Computed values

CrTi5N6 in C2/m, #12 was studied in BLYP (remark: not the ground state), where its electronic density of states near the Fermi level (within about 0.4 eV) equals 0.479 states/eV per atom, its spin polarization ratio near the Fermi energy equals 11.54 % and its largest single-site spin moment (m_max) equals 2.053 μB.
The (001) surface of BaSn2O3 in Imma (5.1 Å film) was studied in hybrid DFT (HSE06), where its computed energy band gap equals 2.13 eV.